DFT results

crystal & symmetry & method & result \\
\hline
hexagonal intermetallic LaNi$_3$Cu$_2$ & P6/mmm, hexagonal & r2SCAN & absorptive part of the interband relative permittivity at 3 eV 14; absorptive part of the interband relative permittivity at 5 eV 6.5 \\
hexagonal ScAuSi (scandium gold silicide) & P-6m2, hexagonal & r2SCAN & average Bader volume per Sc atom 10.9 Å^3; average Bader volume per Au atom 24.9 Å^3; average Bader volume per Si atom 17.2 Å^3 \\
rhombohedral MgTi$_4$S$_8$ (magnesium titanium sulfide) & R-3m, rhombohedral & r2SCAN & ΔE$_f$ -1.56 eV per atom \\
LiLaBi2 & P4/nmm & r²SCAN+rVV10 & unscreened Drude plasma frequency ħω_p 4.20 eV; smallest eigenvalue of the unscreened plasma frequency tensor 1.15 eV; lowest bulk plasmon energy 12.86 eV; solar absorptance α$_s$ (opaque) 50 %; luminous transmittance of a 10 nm thick film 31 %; hyperbolic window width 0.49 eV \\
monoclinic C$_7$H$_4$BrNO$_3$ & P2$_1$/c, monoclinic & r²SCAN+rVV10 & average Bader volume per C atom 9.9 Å^3; average Bader volume per H atom 5.6 Å^3; average Bader volume per O atom 16.6 Å^3; average Bader volume per N atom 7.3 Å^3; average Bader volume per Br atom 31.7 Å^3 \\
tetragonal HfTiAs (hafnium titanium arsenide) & I4/mmm, tetragonal & r2SCAN & free-carrier plasma frequency 3.75 eV; r.m.s. Fermi speed 4.63 ×10⁵ m/s; product of resistivity and mean free path 16.8 ×10⁻¹⁶ Ω m²; lowest Drude plasma frequency 2.13 eV; Drude plasma energy (maximum over directions) 4.34 eV; figure of merit ρλ along the optimal transport axis 12.7 ×10⁻¹⁶ Ω m² \\
NaInF4 & P31 & r²SCAN shifted to the HSE06 gap & refractive index extrapolated to infinite wavelength 1.45; high-frequency dielectric constant ε$_∞$ 2.11; index of refraction n for 589 nm light 1.46; long-wavelength birefringence 0.011; double refraction for 589 nm light 0.012; Abbe number V$_d$ 77 \\
La3Pd2PtIn3 & P-62m & r2SCAN & unscreened Drude plasma frequency ħω_p 3.16 eV; smallest eigenvalue of the unscreened plasma frequency tensor 2.75 eV; lowest bulk plasmon energy 11.77 eV; solar absorptance α$_s$ (opaque) 45 %; luminous transmittance of a 10 nm thick film 27 %; hyperbolic window width 0.00 eV \\
K2AcPuSe4 & P2/m & r²SCAN+rVV10 & magnetization M 0.62 μB per atom \\
orthorhombic intermetallic Au$_4$Sn$_5$Bi & Immm, orthorhombic & r2SCAN & mean atomic volume 26.1 A^3/atom \\
orthorhombic La$_2$BiCuSe$_5$ (lanthanum bismuth copper selenide) & Cmc2$_1$, orthorhombic & r²SCAN+rVV10 & first-order pressure coefficient of the electronic gap -0.7 meV/GPa; calculated derivative of the band gap with respect to ln V 0.05 eV; calculated direct band gap deformation potential ∂E$_g$,dir/∂ln V 0.05 eV; bulk modulus under hydrostatic loading 70.3 GPa \\
monoclinic ordered BaSe$_{0.25}$S$_{0.75}$ & P2/m, monoclinic & r²SCAN+rVV10 & electron effective mass 0.61 mₑ \\